Simulation summary

α-PbO2-type MgF$_{2}$(010) slab, 11.1-Å-thick slab | WC | conduction band minimum below the vacuum level 1.65 eV
Ba2Ag4SnGe3 (P-4m2) | rVV10 | DOS within ~0.4 eV of E$_{F}$ 0.507 states/eV per atom